The point defect Zn$_{\mathrm{Ni}}$ in LaNi$_2$Al$_5$ [Immm] (substituted fraction x = 1/8) was studied in r²SCAN+rVV10, where its D(E) averaged from about 0.4 eV below to about 0.4 eV above E$_F$ equals 0.314 states/eV per atom.
MoAl$_4$ [Cm] was studied in r²SCAN+SOC, where its D(E) averaged from about 0.4 eV below to about 0.4 eV above E$_F$ equals 0.326 states/eV per atom.